compound; space group; case; functional; remark; result
orthorhombic TiIrRhPt; Pmmm, #47; +3% uniaxial strain along [100], other dimensions held; r2SCAN meta-GGA; -; "density of states within about 0.2 eV of the Fermi level 0.503 states/eV per atom; mean Fermi velocity 5.157 10⁵ m/s; energy relative to the unstrained cell 16.94 meV/atom; uniaxial stress, positive in tension 12.12 GPa"
hexagonal NbIrCo; P6_3/mmc, #194; +1.2% uniaxial strain along [11-20]; DFT (PBEsol); -; lowest optical phonon at the zone centre (negative if imaginary) 99.79 cm⁻¹
YGaO2S; P4mm; -; HSE06 hybrid DFT; without LO-TO splitting; highest zone-center phonon 573 cm-1
VRh3; Pm-3m; +1.5% uniaxial strain along [111]; PBEsol+DMFT; -; "largest lasting moment of a d shell in the paramagnet 0.128 μB; largest instantaneous moment of a d shell 1.863 μB; mass enhancement of the quasiparticles 1.204"
orthorhombic HfCu; Pmma, #51; -; r2SCAN meta-GGA; -; "density of states within about 0.2 eV of the Fermi level 1.287 states/eV per atom; mean Fermi velocity 2.270 10⁵ m/s; Drude plasma energy (mean over directions) 4.023 eV; resistivity times mean free path, ρλ (mean over directions) 9.381 10⁻¹⁶ Ω m²"
monoclinic ordered Ba0.375Sr0.625Ge2; Pm, #6; -; DFT (PBEsol); doubtful: the cells may differ in a second way, such as a distortion that only some of them made, so their differences needn't come from the stated change; computed smallest direct gap 0.572 eV
rhombohedral CsAcSeTe; R3m, #160; -; PET-OMat-S (machine-learned potential); -; volume 43.0 Å³/atom
monoclinic CdHg4Se3Te2; Cm, #8; -; r2SCAN meta-GGA; -; volume 31.7 Å³/atom
tetragonal Sr2CaAl; P4mm, #99; -; HSE06 hybrid DFT; -; elastic Debye temperature 220.7 K
cubic OsGe; P2_13, #198; -; HSE06 hybrid DFT; -; computed smallest direct gap 0.993 eV
CrMnAl; I4mm; -; DFT (PBEsol); -; lowest optical phonon at the zone centre (negative if imaginary) 280.6 cm⁻¹
L10 VPt; -; +2% biaxial strain in the (001) plane; HSE12s+SOC; -; "density of states within about 0.2 eV of the Fermi level 0.465 states/eV per atom; mean Fermi velocity 6.285 10⁵ m/s; energy relative to the unstrained cell 17.99 meV/atom; mean in-plane stress, positive in tension 10.44 GPa"
hexagonal SrZnGa; P6_3/mmc, #194; -; PET-OMat-S (machine-learned potential); -; "elastic constant C44 24.45 GPa; Poisson's ratio (Hill average) 0.266; longitudinal speed of sound in a polycrystal 3.540 km/s; transverse speed of sound in a polycrystal 2.000 km/s; elastic Debye temperature 226.2 K"
tetragonal LaCoNiP2; I-4m2, #119; +1% biaxial strain in the (001) plane; HSE12; doubtful: it relaxed to a cell whose proportions differ from the given one's by over 8%; magnetic moment 0.44 μB/atom
monoclinic CuAgGe4P6; Cm, #8; -; DFT (PBEsol); -; bulk modulus 83 GPa
Mg2SnPbS2Se2; Cm; -; HSE06 hybrid DFT; -; computed smallest direct gap 1.964 eV
monoclinic AgAl2O3I; Cm, #8; -; HSE06 hybrid DFT; doubtful; computed smallest direct gap 0.297 eV
orthorhombic Ca2Al3; Fdd2, #43; -; DFT (PBEsol); -; bulk modulus 47 GPa
1T-HfS2; P-3m1; at 4 GPa; r2SCAN+D3(BJ); -; "lowest optical phonon at the zone centre (negative if imaginary) 172.5 cm⁻¹; mean lattice thermal conductivity at 300 K 17.35 W/(m K); lattice thermal conductivity across the c axis at 300 K 22.43 W/(m K); lattice thermal conductivity along the c axis at 300 K 7.176 W/(m K); mean lattice thermal conductivity at 300 K with a single isotope of each element 17.55 W/(m K)"
NbFeCoSi; F-43m; -; DFT (PBEsol); -; elastic Debye temperature 455.9 K
trigonal BaLaAu2Zn2; P-3m1, #164; -; r2SCAN meta-GGA; -; resistivity at 300 K 27.9 μΩ cm
D03 Mg3Y; Fm-3m, #225; -; PET-OMAD-S (machine-learned potential); -; volume 23.8 Å³/atom
trigonal Ti3S5Se; P3m1, #156; -; rVV10; -; "density of states within about 0.2 eV of the Fermi level 0.620 states/eV per atom; shear modulus (Hill average) 20.29 GPa; Young's modulus (Hill average) 53.05 GPa; elastic constant C11 141.6 GPa; elastic constant C12 47.88 GPa; elastic constant C13 15.38 GPa"
Cs2ZnCl3F2; Amm2; -; r2SCAN+SOC; -; density of states within about 0.4 eV of the Fermi level 1.154 states/eV per atom
KLiPdO2; C2/m; -; TASK; -; computed band gap 1.89 eV
RhPdCuAl; F-43m; +2% biaxial strain in the (111) plane; PET-OMAD-S (machine-learned potential); -; lowest optical phonon at the zone centre (negative if imaginary) 155.4 cm⁻¹
tetragonal MgGa2SiO6; I4/m, #87; -; SevenNet-0 (machine-learned potential); -; formation energy -1.86 eV/atom
trigonal Mg2VI6; P-31m, #162; -; rev-vdW-DF2; -; largest spin moment on one atom 2.577 μB
trigonal ZnGeSb; P-3m1, #164; -; optPBE-vdW; -; formation energy 0.06 eV/atom
monoclinic Be2ZnCdSe4; Pc, #7; -; HSE06 hybrid DFT; doubtful: it includes the strain energy of another functional's geometry; energy of mixing from BeZnSe2 and BeCdSe2 in the Pna21 structure 5.488 meV/atom
Li3Lu2ScTe6; P-31m; -; MACE-MPA-0 (machine-learned potential); -; "transverse speed of sound in a polycrystal 1.857 km/s; elastic Debye temperature 204.1 K"
cubic CrCo3; Pm-3m, #221; -; r2SCAN meta-GGA; -; formation energy 0.32 eV/atom